Simulation summary

## regular Al-O bond near the interface of Al2O3 on GaN(0001), 1.6 Å into the amorphous Al2O3 from interface 1, the Ga face, (0001), of GaN against Al2O3, total charge 0, reaction: among the atoms of Al-O + H2, a step that breaks Ga-O, O-Al and H-H and forms Ga-H and O-H
r2SCAN + harmonic transition-state theory results
remark: one path at one site in one model; a more direct path may be much lower; only H's modes are counted; no tunnelling; not checked against measurements
deuterium kinetic isotope effect (k_H/k_D) on the forward rate constant at 125 °C: 2.4
deuterium kinetic isotope effect (k_H/k_D) on the forward rate constant at 400 °C: 2.1
k_H/k_D for the reverse reaction at 125 °C: 2.2
k_H/k_D for the reverse reaction at 400 °C: 1.7

## Si dangling bond back-bonded to two O atoms and one Si atom near the SiO₂/Si₀.₇₅Ge₀.₂₅(110) interface (Si₀.₇₅Ge₀.₂₅ strained to Si), 1.4 Å into the amorphous SiO2 from interface 1, total charge 0, reaction: Si• + NH3 → Si-NH2 + H
r2SCAN + harmonic transition-state theory results
remark: one path at one site in one model; the released atom ends up bonded, not free; an end point may not be fully relaxed; more than one step, with one saddle converged; only H's modes are counted; no tunnelling; not checked against measurements
deuterium kinetic isotope effect (k_H/k_D) on the forward rate constant at 125 °C: 1.5
deuterium kinetic isotope effect (k_H/k_D) on the forward rate constant at 400 °C: 1.4

## Ge3≡Ge• dangling bond near the GeO₂/Ge(001) interface, 1.5 Å into the Ge from interface 2, total charge +1, reaction: Ge-H → bare Ge + H in a nearby bond
r2SCAN + harmonic transition-state theory results
remark: one path at one site in one model; more than one step, with one saddle converged; a carrier stays in the bands, so the reacting atoms have another charge; only H's modes are counted; no tunnelling; not checked against measurements
deuterium kinetic isotope effect (k_H/k_D) on the forward rate constant at 125 °C: 2.0
deuterium kinetic isotope effect (k_H/k_D) on the forward rate constant at 400 °C: 1.6

## near-interface As dangling-bond trap with Al, Ga and In back bonds (one of each) for Al₂O₃ on As-terminated In₀.₅Ga₀.₅As(001), 1.0 Å into the In0.5Ga0.5As from interface 2, the lower As-terminated (001) face of In0.5Ga0.5As against Al2O3, total charge +1, reaction: As-H + H in a bond of the channel → bare As + H2
r2SCAN + harmonic transition-state theory results
remark: one path at one site in one model; the bonds that change differ from those named; more than one step, with one saddle converged; only H's modes are counted, with one too many at the saddle; no tunnelling; not checked against measurements
deuterium kinetic isotope effect (k_H/k_D) on the forward rate constant at 125 °C: 1.5
deuterium kinetic isotope effect (k_H/k_D) on the forward rate constant at 400 °C: 1.2
k_H/k_D for the reverse reaction at 125 °C: 1.8
k_H/k_D for the reverse reaction at 400 °C: 1.5

## threefold-coordinated Ga with a dangling bond, bonded to two As and one O, near the interface of Al₂O₃ on the Ga-terminated GaAs(001) surface, 0.8 Å into the GaAs from interface 1, the upper cation-terminated (001) face of GaAs against Al2O3, total charge 0, reaction: Ga-H → H in one of that atom's back bonds
r2SCAN + harmonic transition-state theory results
remark: one path at one site in one model; only H's modes are counted; no tunnelling; not checked against measurements
deuterium kinetic isotope effect (k_H/k_D) on the forward rate constant at 125 °C: 1.7
deuterium kinetic isotope effect (k_H/k_D) on the forward rate constant at 400 °C: 1.5
k_H/k_D for the reverse reaction at 125 °C: 1.7
k_H/k_D for the reverse reaction at 400 °C: 1.5

## oxygen vacancy near the a-Al₂O₃/a-InGa₃Zn₂O₈ interface, 0.8 Å into the amorphous InGa3Zn2O8 from interface 2, total charge +2, reaction: H in the O vacancy + H on a nearby anion → the vacancy + H2
r2SCAN + harmonic transition-state theory results
remark: one path at one site in one model; the reactants have a lower arrangement; only H's modes are counted; no tunnelling; not checked against measurements
deuterium kinetic isotope effect (k_H/k_D) on the forward rate constant at 125 °C: 2.2
deuterium kinetic isotope effect (k_H/k_D) on the forward rate constant at 400 °C: 1.7

## oxygen vacancy near the a-HfO₂/a-In₃GaZn₂O₈ interface, 2.0 Å into the amorphous HfO2 from interface 1, total charge +1, reaction: H in the O vacancy → the vacancy + H on a nearby anion
r2SCAN + harmonic transition-state theory results
remark: one path at one site in one model; may include a change elsewhere in the stack; only H's modes are counted; no tunnelling; not checked against measurements
deuterium kinetic isotope effect (k_H/k_D) on the forward rate constant at 125 °C: 1.5
deuterium kinetic isotope effect (k_H/k_D) on the forward rate constant at 400 °C: 1.5

## oxygen vacancy near the a-SiO₂/a-InGaZnO₄ interface, 1.3 Å into the amorphous InGaZnO4 from interface 1, total charge 0, reaction: the O vacancy + H2 → 2 H on its cations
r2SCAN + harmonic transition-state theory results
remark: one path at one site in one model; only H's modes are counted, with one too many at the saddle; no tunnelling; not checked against measurements
deuterium kinetic isotope effect (k_H/k_D) on the forward rate constant at 125 °C: 2.0
deuterium kinetic isotope effect (k_H/k_D) on the forward rate constant at 400 °C: 1.6
k_H/k_D for the reverse reaction at 125 °C: 1.2
k_H/k_D for the reverse reaction at 400 °C: 1.1